First-principles data

harmonic transition-state theory on optB88-vdW//rev-vdW-DF2 gives SiH4(ads) → SiH3(ads) + H(ads) on Mo(110) at an O precoverage of 10.7 nm⁻² (1.12 nm² cell) (remark: the same calculation in rev-vdW-DF2 missed its lab check on clean surfaces' barriers; the layer has a lower arrangement that the search missed; any barrier to entering the layer is left out) a log10 of the reactive sticking probability at 300 °C, assuming no blocking by the layer of -1.4.
harmonic transition-state theory on r2SCAN+rVV10//rev-vdW-DF2 gives Ru(CO)4(a) → Ru(CO)3(a) + CO(a) on hydrogen-precovered ruthenium (0001) at 3.9 H nm⁻² (1.02 nm² cell) (remark: the same calculation in rev-vdW-DF2 missed its lab check on clean surfaces' barriers; the search may have missed a lower arrangement of the layer; an earlier saddle may be higher; may be too fast, as any rise to the separated fragments isn't counted) a log10 of the reactive sticking probability at 300 °C, assuming no blocking by the layer of 0.0.